Formula & Case & Theory & Remark & Cu-H bond distance [Å] & Smallest bond length d(Cu–Cu) [Å] & Longest Cu–Cu bond [Å] \\
\hline
clean Cu(111) surface & surface Cu atom (bonded to H and 9 Cu; level with the adsorbate-free surface's top heavy atom; one of 2 alike) beside the adsorbed product of the step OH* → O* + H* (earlier: OH is adsorbed alone), adsorbed at an areal density of 1.14/nm² & r2SCAN+rVV10 & the product may have lower forms & 1.71 & 2.47 & 2.55 \\